formula; space group; case; theory; remark; γ_surf [J m-2]
orthorhombic CoNiGeSi(010) surface; Pmn21; 16.0 Å film; DFT (PBE); -; 2.1
tetragonal Ga3As2P(100) surface; I-4m2; 8.0 Å film; DFT (PBEsol); doubtful: it includes the strain energy of another functional's geometry; 0.7
cubic CaH2 (calcium hydride); Fm-3m; (110) facet, 22.8 Å film; DFT (r2SCAN); doubtful: it includes the strain energy of another functional's geometry; 0.6
rhombohedral InGaZnO4 (IGZO); R3m; (11-20) facet, 5.0 Å film; DFT (PBEsol); -; 1.2
CsCl-type PdCu(110) surface; -; 10.7 Å film; MACE-MPA-0 (machine-learned potential); -; 1.3
Ga3AsSb2; Imm2; (010) surface, 12.9 Å film; PBE+D3(BJ); doubtful: it includes the strain energy of another functional's geometry; 0.7
trigonal InGaAl2O6(10-10) surface; P-3m1; 8.2 Å film; PET-MAD-S 1.6+D3(BJ) (machine-learned potential); -; 1.4
monoclinic Ga2AlPAs2(010) surface; Cm; 5.9 Å film; PBEsol+D3(BJ); doubtful: it includes the strain energy of another functional's geometry; 1.1